* V3ZnLi6O3H6F23 in #143: HSE volume 13.9 Å3/atom
* ReFeF7 in #15: r2SCAN+U+rVV10 volume 14.9 Å3/atom